DFT results

At the HISS level, L11 PdAg shows a volume of 16.2 Å³ per atom.